Calculated properties

Al3Ga2InScN7 (Cm) was studied in HSE06 (remark: doubtful: it includes the strain energy of another functional's geometry), where its mixing energy relative to ScGa3Al3N7 and ScIn3Al3N7 in the Cm structure equals 3.001 meV/atom.